First-principles data

- InGaAlN3 (P3m1): PET-OMat-S (machine-learned potential) (remark: without LO-TO splitting) ω_max(Γ) 740 1/cm
- Zr2NiGa3 (R-3m): r2SCAN meta-GGA density of states within about 0.4 eV of the Fermi energy 0.741 states/eV per atom, frequency of the highest optical mode at Γ in the computed cell 289.4 1/cm
- MgYSn2 (I4/mmm): r2SCAN meta-GGA formation energy from the elements -0.45 eV atom⁻¹
- AuCu4InSn2 (Pmm2): PET-OMAD-S (machine-learned potential) (remark: doubtful: the cell and its end members may not have kept one structure) energy relative to the composition-weighted average of AuCu4Sn3 and AuCu4In3 in their Pmm2 forms 0.424 meV atom⁻¹